Calculated properties

Q: What does r²SCAN+rVV10 with HSE06 band edges give for the point defect Fe_Al in tetragonal ordered Ga0.5Al0.5Sb in P-4m2 (ordered alloy) (remark: this method missed its lab check)?
A: The upper limit of the stable charge-state range is 0.00 e and the lowest thermodynamically stable charge state is -1 e.

Task: estimate the DFT (r2SCAN) result for interstitial H near the amorphous SiO2/β-Ga2O3(010) interface (2.1 Å into the β-Ga2O3 from interface 2, bonded to 1 O at charge +1, bonded to 1 O at charge -1, Fermi level at the VBM of β-Ga2O3, against H2 molecules) (remark: one site in one model; not checked against measurements).
Answer: formation energy (q = +1) -3.26 eV

Task: estimate the PBEsol on r²SCAN+rVV10 geometries result for the 6-cation-layer free-standing (0001) slab of hexagonal wurtzite ZnO (P63mc) (2×2 supercell, 3 Cl⁻ adsorbed on the positive surface and as many H⁺ on the negative surface per 36 Å² cell) (remark: not checked against measurements; unsure, as the film's gap is nearly or fully closed in r2SCAN+rVV10; sensitive to the arrangement of H).
Answer: vacuum-level shift on going from the negatively to the positively polarised face 5.54 eV

Task: estimate the r²SCAN with semicore states result for an O atom (bonded to 3 In and 1 Ga at 1.99 to 2.38 Å) in a-In-Ga-O (cation ratio In:Ga = 1:1) (undefected host, quenched structure no. 8) (remark: such values missed their lab check; a learned potential made the glass).
Answer: C_Q (e²qQ/h) of ¹⁷O 1.46 MHz

Q: What does HSE06-D3(BJ) on r²SCAN+rVV10 geometries give for one He atom on free-standing graphene with a trivacancy (transition-state structure for through-plane transport) (remark: the spin state depends on the k-mesh)?
A: The total m_spin is 0.00 Bohr magnetons, the maximum magnitude of an atomic moment opposed to the main moment, PAW-sphere integrated is 0.14 Bohr magnetons and the largest per-atom magnetic moment, absolute size within its PAW sphere is 0.61 Bohr magnetons.

Task: estimate the HSE06 ΔSCF on r²SCAN+rVV10 geometries result for a C atom (in C5H7O2; bonded to H and 2 C) of reacted acetylacetone (enol) (split into C5H7O2 (on La) and H (on O)) on hydroxyl-covered hexagonal La2O3(0001) bearing 10.0 OH groups per square nanometer (θ = 0.83 nm⁻²) (remark: not checked against measurements; one of several forms of this termination; the surface is metastable, as it has a lower form; other products may be lower; a little less sure, as it converged slowly).
Answer: C 1s XPS chemical shift vs. C bonded to H and 2 C in the free acetylacetone (Hacac) molecule -1.98 eV

Task: estimate the DFT (r2SCAN) result for the point defect C_O in ordered Hf0.5Zr0.5O2 in Pc (O site, 2 Hf + 2 Zr neighbours at a mean 2.19 Å, net moment 0 μB at charge +4 and 1 μB at charge +3, metastable form at charge +4) (remark: it has rearranged away from the named sites; the host also self-traps holes; such energies were too low in their lab check).
Answer: E_em for hole capture at q = +3 (vertical, if radiative) 0.33 eV and vertical photoionisation energy for hole release from charge state +4 3.00 eV

Task: estimate the RPBE//r²SCAN+rVV10 result for the reaction O-H* + Si2Cl6 → O-Si(SiCl3)Cl2* + HCl (first ligand exchange; SiCl3 = trichlorosilyl) on β-Si3N4(0001) surface with 6.0 OH/nm² and 6.0 NH/nm² (calculated in a cell of 1.50 square nanometers) (remark: not checked against measurements; a more strongly bound state lies off this path; the gas binds more strongly elsewhere, from where a barrier would be higher).
Answer: binding energy of the reactant to the surface (negative if bound) 0.24 eV

Task: estimate the ωB97M-V/SMD//B3LYP-D4 result for the second transition state in the aqueous cleavage of the Si-C bond of SiF3-CH2Si(OH)3 (a cluster model of SiC or SiCO) by HF2⁻ (3 further explicit waters, etchant at 1 mol/L, associative path; at this point: Si-F forms and H transfer).
Answer: bond order (Wiberg) of the Si–C linkage to the departing fragment 0.72, IAO charge on the central Si atom 1.93 e, q_IAO(leaving C) -1.18 e and bond order (Wiberg) of the nascent Si–F bond 0.14

Q: What does LAK on r²SCAN geometries give for an O atom (bonded to 2 In and 2 Ga; 3.90 Å from the defect) at an O vacancy holding one H (charge -1; as H on metal; the missing O was bonded to 1 In and 2 Ga; nearest metals In at 1.7 Å, Ga at 1.9 Å, Ga at 2.4 Å, In at 3.2 Å and Ga at 3.4 Å) in a-In-Ga-O (cation ratio In:Ga = 2:1) (remark: such values missed their lab check; a learned potential made the glass; it may ionize in a larger cell; metals trap two of the electrons, and in HSE06 such forms are almost never as stable as charge +1)?
A: The C_Q (e²qQ/h) of ¹⁷O is 3.63 MHz.

Q: What does r²SCAN+rVV10 give for NH2 adsorbed on bare tetragonal SrTiO3(001) with TiO2 termination (non-dissociative adsorption, θ = 0.83 nm⁻²) (remark: the real surface's reconstruction is left out)?
A: The shortest N(adsorbate)-Ti(surface) bond length is 2.12 angstrom and the largest-magnitude change in N-H bond length on adsorption (signed) is -0.010 angstrom.

Task: estimate the r²SCAN+rVV10 with HSE06 band edges result for the point defect Zr_Cd in zinc-blende cadmium(II) telluride (remark: such peaks were too low in GaN).
Answer: emission peak energy for radiative hole capture in charge state +1 0.64 eV

Q: What does r²SCAN on HSE06 geometries give for C_O–Ga_In in bixbyite indium sesquioxide (charge +3, spin 1/2, on the In site with 6 O at a mean 2.19 Å, about C1 symmetry, nucleus: In with 5 O at 2.08 to 2.29 Å, 6.24 Å from the atom with the most spin) (remark: probably depends on the cell's size; the isotropic part lacks core polarization)?
A: The isotropic hyperfine coupling constant a_iso for ¹¹⁵In is 267 MHz and the b(¹¹⁵In) (A∥ = a + 2b) is 1.46 MHz.

Task: estimate the r²SCAN ΔSCF on r²SCAN+rVV10 geometries result for a surface Ru atom (bonded to O and 9 Ru, and to O of the adsorbate; 0.9 Å below the adsorbate-free surface's top heavy atom) beside intact adsorbed Hf(MeCp)2Me(OMe) on O(2×2)/Ru(0001) surface with hcp-site O at 1/4 ML coverage (θ = 0.57 nm⁻²) (remark: its lab check passed, but had no case like this; at best metastable, as a reacted form is lower).
Answer: Ru 3d5/2 core-level binding energy (CLBE, Fermi-level reference, aligned to one measured peak) 280.21 eV, Ru 3d5/2 chemical shift referenced to the substrate's own Ru 3d5/2 line 0.21 eV, initial-state part of BE(Ru 3d5/2) − BE(substrate Ru 3d5/2) 0.28 eV and final-state (screening) contribution to the Ru 3d5/2 binding energy shift from the substrate line -0.07 eV

Q: What does HSE06-D3(BJ)//r²SCAN+rVV10 give for the reaction O-H* + Ti(OiPr)4 → O-Ti(OiPr)3* + iPrOH (first ligand exchange) on hydroxylated β-Ga2O3(010) surface (5.8 terminal OH nm⁻², 5.8 bridging OH nm⁻²) (cell cross-section 1.37 nm² parallel to the surface) (remark: not checked against measurements)?
A: The E_ads of the unreacted molecule (negative = bound) is -1.69 eV, the energy of the separated products relative to the separated reactants is -0.46 eV, the reaction energy from separated reactants to separated products, best site found is -1.86 eV, the product-complex energy relative to the separated reactants (products adsorbed, not yet desorbed) is -1.70 eV and the desorption energy E_des (gaseous product) is 1.24 eV.

Q: What does PBEsol on r²SCAN geometries give for the point defect Os_W in cubic wolfram in Pm-3n (energetically preferred site among the inequivalent ones) (remark: not checked against measurements)?
A: The solution energy of Os relative to bulk Os is -0.19 eV.